Calculated properties

With PBEsol, we obtain for a two-dimensional (2D) nanosheet of TiMo2S6 (on the lattice of TiSn2S6) a near-Fermi-level density of states (DOS, window half-width ≈ 0.2 eV) of 0.529 states/eV per atom.
With PBEsol, we obtain for In2Ga2AlN5 (space group Imm2) (-1% biaxial strain in the (001) plane) a first-shell Al bond distance (max.) of 1.910 angstrom and a strain component in the direction normal to (001) of 1.155 %.